DFT results

| Formula | Space group | Functional | Result |
|---|---|---|---|
| La3YCu2 | Pmc21 | r2SCAN | avg. Bader charge (La) 0.84 e; avg. Bader charge (Y) 1.22 e; avg. Bader charge (Cu) -1.87 e |
| NaCr2ThO8 | I-4m2 | r2SCAN+U | avg. Bader charge (Na) 0.90 e; avg. Bader charge (Cr) 2.17 e; avg. Bader charge (Th) 2.87 e; avg. Bader charge (O) -1.01 e |
| vanadium(III) metaphosphate (VP3O9) | P212121 | r2SCAN+U | avg. Bader charge (V) 2.11 e; avg. Bader charge (P) 3.89 e; avg. Bader charge (O) -1.53 e |
| KCaHoBr6 | P-31c | r2SCAN+rVV10 | avg. Bader charge (K) 0.86 e; avg. Bader charge (Ca) 1.56 e; avg. Bader charge (Ho) 2.04 e; avg. Bader charge (Br) -0.74 e |
| Ti2Fe3Ir | P63/mmc | r2SCAN | avg. Bader charge (Ti) 1.37 e; avg. Bader charge (Fe) -0.27 e; avg. Bader charge (Ir) -1.92 e |
| Sr3PdGa3 | C2/m | r2SCAN | avg. Bader charge (Sr) 1.30 e; avg. Bader charge (Pd) -1.20 e; avg. Bader charge (Ga) -0.90 e |
| Ba2MgC6O6N6 | R-3 | r2SCAN | avg. Bader charge (Ba) 1.66 e; avg. Bader charge (Mg) 1.79 e; avg. Bader charge (C) 1.85 e; avg. Bader charge (O) -1.36 e; avg. Bader charge (N) -1.34 e |
| Tl3LaSm2S6 | C2/m | r2SCAN+rVV10 | avg. Bader charge (Tl) 0.61 e; avg. Bader charge (La) 1.90 e; avg. Bader charge (Sm) 1.94 e; avg. Bader charge (S) -1.27 e |
| Ba(OH)F | Pmn21 | r2SCAN | avg. Bader charge (Ba) 1.67 e; avg. Bader charge (O) -1.38 e; avg. Bader charge (H) 0.57 e; avg. Bader charge (F) -0.86 e |
| Fe5O3F7 | C2 | r2SCAN+U | avg. Bader charge (Fe) 1.84 e; avg. Bader charge (O) -1.21 e; avg. Bader charge (F) -0.79 e |
| LiSr2SiO4F | P21/m | r2SCAN | avg. Bader charge (Li) 0.91 e; avg. Bader charge (Sr) 1.64 e; avg. Bader charge (Si) 3.29 e; avg. Bader charge (O) -1.65 e; avg. Bader charge (F) -0.89 e |
| MgMnTi(PO4)3 | Cc | r2SCAN+U | avg. Bader charge (Mg) 1.80 e; avg. Bader charge (Mn) 1.98 e; avg. Bader charge (Ti) 2.48 e; avg. Bader charge (P) 3.91 e; avg. Bader charge (O) -1.50 e |